Calculated properties

Calculations on Ag1 O7 Se2 Ta1 (No. 63) with r2SCAN+rVV10 yield an exfoliation energy (E_exf) of 37.2 meV/Å², a layer exfoliation energy (ΔE_exf) of 95 meV per atom, a monolayer E_vac − E_VBM of 5.10 eV and a monolayer electron affinity of 2.42 eV.
With r2SCAN+rVV10, we obtain for AlCrSe3 (Cmc21) an exfoliation energy (E_exf) of 18.2 meV/Å², a layer exfoliation energy (ΔE_exf) of 42 meV per atom, a monolayer E_vac − E_VBM of 6.08 eV and a monolayer electron affinity of 5.08 eV.
Calculations on magnesium substituting for zinc in C1 N2 Zn1 (No. 122) (Δμ from equilibrium with the host's decomposition products) with r2SCAN with HSE06 band edges (remark: further charges may be stable) yield a formation energy ΔEf with the Fermi level at the center of the bandgap of 0.34 eV.
Calculations on the (100) facet of As1 Eu1 O4 (No. 141) (top layer O, then EuAsO2, from the bulk band edges) with DFT (r2SCAN) yield an ionisation energy of 7.7 eV.
With DFT (r2SCAN), we obtain for the (010) facet of Bi3 O7 Pt1 (No. 20) (top layer half a layer of O, then 2 Bi, half a layer of O and 4 O) a Δz of surface O (positive away from the slab center) of -0.46 Å.
With r2SCAN with HSE06 band edges, we obtain for nitrogen substituting for oxygen in monoclinic La2Ti2O7 (2a position (0.27, 0.66, 0.59), optimal growth conditions for forming this defect) a formation energy at the VBM for charge state +3 of -3.38 eV, a formation energy at the VBM for charge state +2 of -1.92 eV, a formation energy at the VBM for charge state 0 of 2.38 eV and a formation energy at the VBM for charge state -1 of 4.08 eV.
Calculations on a neutral manganese monovacancy in L12 Mn3Ir (No. 221) (Mn-rich) with DFT (r2SCAN) yield a defect formation energy of 2.1 eV.
With r2SCAN+rVV10, we obtain for the (110) surface of Cd8Te7Se (F-43m) (ending in half a plane of Cd4Te4 over Cd4Te3Se) an occupied surface-state energy relative to the VBM of 0.17 eV and a mean in-plane tensile surface stress of 0.3 N/m.
With r2SCAN+rVV10, we obtain for Bi1 In1 Te2 (No. 166) a minimum Bi–Te interatomic distance of 3.17 Å and a minimum In–Te interatomic distance of 3.23 Å.
Calculations on a random solid solution of Ca(LuxAl1−x)2O4 (x = 0.125) (No. 62) with DFT (r2SCAN) yield an avg. NN spacing (Lu–O) of 2.15 Å and an avg. NN spacing (Al–O) of 1.95 Å.
With r2SCAN+rVV10, we obtain for a neutral selenium monovacancy in Hf1 Se3 (No. 11) (2e site (0.05, 0.25, 0.83), under Se-rich conditions) a formation energy without structural relaxation of 1.25 eV and a total magnetic moment change ΔM of 0.0 Bohr magnetons.
Calculations on selenium substituting for arsenic in As1 Au1 Ge1 (No. 5) with hybrid DFT (HSE06) yield a (1+/0) CTL above the VBM of 0.45 eV and a donor ionization energy (1+/0) of 0.00 eV.
Calculations on the (101) facet of Ba1 Bi2 O1 Sr3 (No. 107) (top layer SrO, then Sr and, on the other side, top layer Ba, then Bi) with r2SCAN+rVV10 yield an average surface energy of 0.77 J m-2 and a mean tensile surface stress averaged over in-plane directions of 0.4 N/m.
Calculations on an electron trapped by its own lattice distortion in antifluorite Mg2C with DFT (r2SCAN) (remark: no self-trapped carrier was found) yield an EST of 0.00 eV.
With DFT (r2SCAN), we obtain for the (1-20) facet of Gd4 Hf3 O12 (No. 2) (top layer O, then O, O and O) a surface energy per unit area of 1.1 J m-2.
Calculations on a magnesium monovacancy in Mg1 O7 S2 (No. 2) (1a position (0, 0, 0), optimal growth conditions for forming this defect) with r2SCAN with HSE06 band edges (remark: further charges may be stable) yield a formation energy ΔEf with the Fermi level at the center of the bandgap of -0.32 eV.